First-principles data

C18H30N8NiO10 (No. 2) / r2SCAN+rVV10 / electrons per atom (filled shells, N 2p): 3.6 / band centre from the valence band top (filled shells, N 2p): -5.19 eV / electrons per atom (filled shells, H 1s): 0.6 / band centre from the valence band top (filled shells, H 1s): -6.58 eV
Ag6CoF12 (No. 2) / r2SCAN+U / electrons per atom (filled shells, Ag 4d): 9.6 / band centre from the Fermi level (filled shells, Ag 4d): -2.03 eV / electrons per atom (filled shells, Co 3d): 6.6 / band centre from the Fermi level (filled shells, Co 3d): -5.80 eV / electrons per atom (filled shells, F 2p): 5.7 / band centre from the Fermi level (filled shells, F 2p): -4.20 eV
K2CuNbS4 (Fddd) / r2SCAN+rVV10 / electrons per atom (filled shells, K 3p): 6.0 / band centre from the valence band top (filled shells, K 3p): -13.46 eV / electrons per atom (filled shells, Cu 3d): 9.7 / band centre from the valence band top (filled shells, Cu 3d): -1.85 eV / electrons per atom (filled shells, Nb 4d): 4.0 / electrons per atom (filled shells, S 3p): 4.7
CeSe2Br2 (No. 2) / r2SCAN+rVV10 / electrons per atom (filled shells, Ce 5d): 2.1 / electrons per atom (filled shells, Ce 4f): 1.0 / band centre from the valence band top (filled shells, Ce 4f): -0.92 eV / electrons per atom (filled shells, Se 4p): 4.1 / band centre from the valence band top (filled shells, Se 4p): -2.31 eV / electrons per atom (filled shells, Br 4p): 5.3
CrNi3Rh4 (No. 51) / r²SCAN / electrons per atom (filled shells, Cr 3d): 4.9 / band centre from the Fermi level (filled shells, Cr 3d): -2.54 eV / electrons per atom (filled shells, Ni 3d): 8.7 / band centre from the Fermi level (filled shells, Ni 3d): -2.22 eV / electrons per atom (filled shells, Rh 4d): 8.3 / band centre from the Fermi level (filled shells, Rh 4d): -3.07 eV
LaNi2 (No. 141) / r²SCAN / electrons per atom (filled shells, La 5d): 2.3 / band centre from the Fermi level (filled shells, La 5d): -2.41 eV / electrons per atom (filled shells, La 4f): 0.2 / band centre from the Fermi level (filled shells, La 4f): -1.72 eV / electrons per atom (filled shells, Ni 3d): 8.9 / band centre from the Fermi level (filled shells, Ni 3d): -1.81 eV
Zr4GeTe5 (No. 12) / r2SCAN+rVV10 / electrons per atom (filled shells, Te 5s): 1.8 / band centre from the Fermi level (filled shells, Te 5s): -11.38 eV / electrons per atom (filled shells, Te 5p): 4.4 / band centre from the Fermi level (filled shells, Te 5p): -2.99 eV
CsNp3O9 (No. 2) / r2SCAN+U / electrons per atom (filled shells, Cs 5p): 5.9 / band centre from the valence band top (filled shells, Cs 5p): -7.53 eV / electrons per atom (filled shells, Np 6d): 1.6 / band centre from the valence band top (filled shells, Np 6d): -3.92 eV / electrons per atom (filled shells, Np 5f): 3.6 / band centre from the valence band top (filled shells, Np 5f): -2.06 eV
LaNb2Al4 (No. 139) / r²SCAN / electrons per atom (filled shells, Al 3p): 2.1 / band centre from the Fermi level (filled shells, Al 3p): -2.68 eV
Sr3OSe2 (No. 15) / r2SCAN+rVV10 / electrons per atom (filled shells, O 2p): 5.4 / band centre from the valence band top (filled shells, O 2p): -1.28 eV / electrons per atom (filled shells, Se 4p): 5.4 / band centre from the valence band top (filled shells, Se 4p): -0.99 eV
Ag2VF8 (No. 12) / r2SCAN+rVV10 / electrons per atom (filled shells, Ag 4d): 9.6 / band centre from the Fermi level (filled shells, Ag 4d): -1.87 eV / electrons per atom (filled shells, V 3d): 2.6 / band centre from the Fermi level (filled shells, V 3d): -6.26 eV / electrons per atom (filled shells, F 2p): 5.5 / band centre from the Fermi level (filled shells, F 2p): -4.44 eV
La4Ni3Au (No. 25) / r²SCAN / electrons per atom (filled shells, La 5d): 2.3 / band centre from the Fermi level (filled shells, La 5d): -1.93 eV / electrons per atom (filled shells, La 4f): 0.2 / band centre from the Fermi level (filled shells, La 4f): -1.57 eV / electrons per atom (filled shells, Ni 3d): 8.9 / band centre from the Fermi level (filled shells, Ni 3d): -1.75 eV
CaFeAl3 (No. 221) / r²SCAN / electrons per atom (filled shells, Fe 3d): 7.3 / band centre from the Fermi level (filled shells, Fe 3d): -2.05 eV / electrons per atom (filled shells, Al 3p): 2.3 / band centre from the Fermi level (filled shells, Al 3p): -2.91 eV
V3Rh4Pd (Pmma) / r²SCAN / electrons per atom (filled shells, V 3d): 3.8 / band centre from the Fermi level (filled shells, V 3d): -1.99 eV / electrons per atom (filled shells, Rh 4d): 8.2 / band centre from the Fermi level (filled shells, Rh 4d): -3.05 eV / electrons per atom (filled shells, Pd 4d): 9.1 / band centre from the Fermi level (filled shells, Pd 4d): -3.86 eV
C13H18N2O5 (P21) / r2SCAN+rVV10 / electrons per atom (filled shells, N 2p): 3.3 / band centre from the valence band top (filled shells, N 2p): -4.01 eV
TbPtAl (No. 62) / r²SCAN / electrons per atom (filled shells, Tb 5d): 2.1 / band centre from the Fermi level (filled shells, Tb 5d): -2.89 eV / electrons per atom (filled shells, Pt 5d): 9.0 / band centre from the Fermi level (filled shells, Pt 5d): -4.02 eV / electrons per atom (filled shells, Al 3p): 2.2 / band centre from the Fermi level (filled shells, Al 3p): -3.14 eV
K3Ag3HgCl8 (No. 166) / r2SCAN+rVV10 / electrons per atom (filled shells, Cl 3p): 5.7 / band centre from the valence band top (filled shells, Cl 3p): -2.46 eV
LaAu2Zn4 (No. 136) / r²SCAN / electrons per atom (filled shells, La 5d): 2.6 / band centre from the Fermi level (filled shells, La 5d): -2.81 eV / electrons per atom (filled shells, La 4f): 0.2 / band centre from the Fermi level (filled shells, La 4f): -2.40 eV / electrons per atom (filled shells, Au 5d): 9.7 / band centre from the Fermi level (filled shells, Au 5d): -5.34 eV
Y3Ni2Sn7 (No. 65) / r²SCAN / electrons per atom (filled shells, Sn 5p): 2.8 / band centre from the Fermi level (filled shells, Sn 5p): -3.36 eV
La2RhPtSi4 (Amm2) / r²SCAN / electrons per atom (filled shells, Pt 5d): 8.9 / band centre from the Fermi level (filled shells, Pt 5d): -4.52 eV / electrons per atom (filled shells, Si 3p): 2.8 / band centre from the Fermi level (filled shells, Si 3p): -3.86 eV
parapierrotite (TlSb5S8) / r2SCAN+rVV10 / electrons per atom (filled shells, Tl 6s): 2.0 / band centre from the valence band top (filled shells, Tl 6s): -3.87 eV / electrons per atom (filled shells, Tl 6p): 0.9 / electrons per atom (filled shells, Sb 5s): 1.8 / band centre from the valence band top (filled shells, Sb 5s): -8.13 eV / electrons per atom (filled shells, Sb 5p): 2.4
Cu2Au (No. 139) / r²SCAN / electrons per atom (filled shells, Cu 3d): 9.8 / band centre from the Fermi level (filled shells, Cu 3d): -2.70 eV / electrons per atom (filled shells, Au 5d): 9.8 / band centre from the Fermi level (filled shells, Au 5d): -4.86 eV
MgGa4Al (C2/m) / r²SCAN / electrons per atom (filled shells, Ga 4s): 1.2 / band centre from the Fermi level (filled shells, Ga 4s): -5.87 eV / electrons per atom (filled shells, Ga 4p): 2.2 / band centre from the Fermi level (filled shells, Ga 4p): -3.73 eV / electrons per atom (filled shells, Al 3p): 1.9 / band centre from the Fermi level (filled shells, Al 3p): -4.68 eV
Sc6Pd5Sb (No. 65) / r²SCAN / electrons per atom (filled shells, Sc 3d): 1.8 / band centre from the Fermi level (filled shells, Sc 3d): -2.38 eV / electrons per atom (filled shells, Pd 4d): 9.3 / band centre from the Fermi level (filled shells, Pd 4d): -3.56 eV / electrons per atom (filled shells, Sb 5s): 1.6 / band centre from the Fermi level (filled shells, Sb 5s): -10.37 eV